Calculated properties

rev-vdW-DF2 predicts that ZnEt2 adsorbed on Ir(111), with a quarter layer of O in fcc hollows (2×2) (coverage 0.98 per nm², reacted: split into ZnC2H5 (on Ir) and C2H5 (on Ir), 1 Zn-C bond opened) has a shortest C(adsorbate)-Ir(surface) bond length of 2.15 Å.